Simulation summary

formula, system, method, remark, electron mobility perpendicular to the c axis [cm²/Vs]
r-boron monosulfide, carriers: electrons, "PBEsol, with HSE06's band energies", not converged, 88